Computed values

formula, space group, system, method, tensile surface stress averaged over directions [N/m]
orthorhombic ZrSe3 (1 3 0), Cmcm, "top layer Se, then Se (out of ZrSe), Zr (out of ZrSe), Se and Se", r²SCAN+rVV10, 0.3